Calculated properties

We ran r2SCAN meta-GGA on CdNpTiO6 (P-31c) and found that its magnitude of the Np spin magnetic moment with spin-orbit coupling is 0.93 μB and its net spin moment with SOC is 0.93 μB per formula unit. When monoclinic SrAg2SiSe2S2 (C2, #5) is calculated with r²SCAN shifted to the HSE06 gap, the RI (long-wavelength limit) is 2.47, the electronic contribution to the dielectric constant is 6.10, the refractive index at 589 nm is 2.65, the static electronic birefringence is 0.175, the double refraction for 589 nm light is 0.224 and the optical absorption edge at 1 μm⁻¹ (direct transitions only) is 2.71 eV. When tetragonal PdGaAl (I4mm, #107) is calculated with r2SCAN meta-GGA, the Im ε_inter at ħω = 0.5 eV is 7.3, the Im ε_inter at ħω = 0.75 eV is 6.4, the Im ε_inter at ħω = 1 eV is 12, the Im ε_inter at ħω = 1.25 eV is 26, the Im ε_inter at ħω = 1.5 eV is 23 and the Im ε_inter at ħω = 2 eV is 18. When tetragonal La2Rh4ZnP3 (P-4m2, #115) is calculated with r2SCAN meta-GGA, the EFG Vzz (La) is -1.97 ×10²¹ V/m², the La quadrupolar asymmetry parameter ηQ is 0.78, the modulus of the lanthanum nuclear quadrupole coupling e²Qq/h is 9.81 MHz, the highest ν_NQR(La) is 1.96 MHz, the EFG Vzz (Zn) is 1.35 ×10²¹ V/m² and the Zn quadrupolar asymmetry parameter ηQ is 0.00. When cristobalite-type BPO4 (I-4) is calculated with r2SCAN meta-GGA, the electron band mass is 0.57 mₑ. We ran r2SCAN meta-GGA on tetragonal CaSc2In3 (P4/mmm, #123) and found that its real permittivity ε′ at 633 nm is 0.72 and its imaginary permittivity ε″ at 633 nm is 23. We ran r2SCAN meta-GGA on MnPd7As2Te2 (I4/mmm) and found that its Mn-3d N(EF) per eV per Mn atom is 0.18, its Pd-4d N(EF) per eV per Pd atom is 0.21, its As-4s N(EF) per eV per As atom is 0.034, its As-4p N(EF) per eV per As atom is 0.42, its Te-5s N(EF) per eV per Te atom is 0.026 and its Te-5p N(EF) per eV per Te atom is 0.51. When tetragonal SrTiIr (P4/nmm, #129) is calculated with r2SCAN meta-GGA, the average Bader volume of Sr is 24.3 Å^3, the average Bader volume of Ti is 11.0 Å^3 and the average Bader volume of Ir is 42.2 Å^3.